Simulation summary

r²SCAN+rVV10 gives RbH2I3O9 (space group P1) a ρ_calc of 4.70 g/cm^3, an E_compound − E_competing phases of -8 meV atom⁻¹ and a cohesive energy (E_coh) of 3.09 eV atom⁻¹. r²SCANh gives tetragonal Be16Ge15SbAs32 (space group P-4, #81) a ρ_calc of 4.92 g/cm^3 and an E_compound − E_competing phases of 22 meV atom⁻¹. r²SCAN predicts that cubic BeRu2W (space group Fm-3m, #225) has a ρ_calc of 12.49 g/cm^3, an E_compound − E_competing phases of -42 meV atom⁻¹, a cohesive energy (E_coh) of 6.33 eV atom⁻¹ and a total density of states (TDOS) at E_F of 0.10 per eV per atom. r²SCAN predicts that trigonal Ru48Mo16N (space group P3m1, #156) (no spin) has a ρ_calc of 11.75 g/cm^3, a cohesive energy (E_coh) of 6.03 eV atom⁻¹ and a total density of states (TDOS) at E_F of 0.876 per eV per atom. HSEsol gives monoclinic ScCa15Sr8Sb16 (space group Cm, #8) a ρ_calc of 3.89 g/cm^3 and an E_compound − E_competing phases of 24 meV atom⁻¹. r²SCAN+rVV10 gives Ag2MgBr4 (space group I-42m) a ρ_calc of 4.44 g/cm^3, an E_compound − E_competing phases of 85 meV atom⁻¹ and a cohesive energy (E_coh) of 2.89 eV atom⁻¹. r²SCAN predicts that orthorhombic Bi2Sr3O (space group Pbam, #55) (no spin) has a ρ_calc of 6.22 g/cm^3, a cohesive energy (E_coh) of 3.73 eV atom⁻¹ and a total density of states (TDOS) at E_F of 0.078 per eV per atom. r²SCAN+rVV10 predicts that tetragonal Sn2Ni4Ca (space group I4/mcm, #140) has a ρ_calc of 7.56 g/cm^3, an E_compound − E_competing phases of -18 meV atom⁻¹, a cohesive energy (E_coh) of 4.44 eV atom⁻¹ and a total density of states (TDOS) at E_F of 0.56 per eV per atom. r²SCAN+U gives triclinic Ti8Ga7BiF48 (space group P-1, #2) a ρ_calc of 4.03 g/cm^3 and an E_compound − E_competing phases of 15 meV atom⁻¹. r²SCAN gives tetragonal Cu4La2Ge3As (space group P4mm, #99) a ρ_calc of 7.55 g/cm^3, an E_compound − E_competing phases of 32 meV atom⁻¹, a cohesive energy (E_coh) of 4.43 eV atom⁻¹ and a total density of states (TDOS) at E_F of 0.15 per eV per atom. r²SCAN gives tetragonal Cu9AcLi2 (space group P4/mbm, #127) a ρ_calc of 7.75 g/cm^3, an E_compound − E_competing phases of -11 meV atom⁻¹, a cohesive energy (E_coh) of 3.57 eV atom⁻¹ and a total density of states (TDOS) at E_F of 0.32 per eV per atom. r²SCAN gives orthorhombic Zn7Pt4La3 (space group Immm, #71) a ρ_calc of 10.22 g/cm^3, an E_compound − E_competing phases of 39 meV atom⁻¹, a cohesive energy (E_coh) of 3.96 eV atom⁻¹ and a total density of states (TDOS) at E_F of 0.59 per eV per atom.